At the GGA-PBEsol level, ordered Mg0.4Zn0.6O in #119 shows a formation energy of -2.0 eV/atom.
At the PBE+D3(BJ) level, Sb2Se in #129 shows a formation energy of 0.1 eV/atom.
According to r2SCAN meta-GGA, NbSi4C5 in P3m1 has a formation energy of -0.2 eV/atom.
According to GGA-PBEsol, ordered Sn0.25Ge0.375Si0.375 in #8 has a formation energy of 0.1 eV/atom.
At the GGA-PBEsol level, HfO6SrTi2 in #44 shows a formation energy of -3.1 eV/atom.
At the revPBE level, anatase O2Ti (relaxed from anatase) (remark: doubtful: it includes the strain energy of another functional's geometry) shows a formation energy of -2.9 eV/atom. Experimentally, it has a formation enthalpy of -912.5 kJ/mol (anatase, 298 K).
According to PBE+D3(BJ), SSeSn in #8 (42% unlike-species pairs, Cm ordering) has a formation energy of -0.4 eV/atom.
According to GGA-PBEsol, In2AlP2As in I-4m2 has a formation energy of -0.3 eV/atom.
At the PET-OMAD-S (machine-learned potential) level, CNNb2 in #65 (atomic ordering with Cmmm symmetry) shows a formation energy of -0.9 eV/atom.
According to PET-OMat-S (machine-learned potential), In6AlSb5As2 in R3m has a formation energy of -0.1 eV/atom.
According to r²SCAN+rVV10, CdPbSe2 in #99 has a formation energy of -0.4 eV/atom.
At the SCAN level, Al3As3B2Sb2 in #160 (remark: doubtful: it includes the strain energy of another functional's geometry) shows a formation energy of 0.0 eV/atom.
According to GGA-PBEsol, InAlS3 in P63/mmc has a formation energy of -0.8 eV/atom.
According to DFT-LDA, BiCuIn in #107 has a formation energy of 0.2 eV/atom.
At the GGA-PBE level, InScAlN3 in P3m1 (remark: doubtful: it includes the strain energy of another functional's geometry) shows a formation energy of -0.8 eV/atom.
According to rVV10, CdSe2Sn in #187 has a formation energy of -0.3 eV/atom.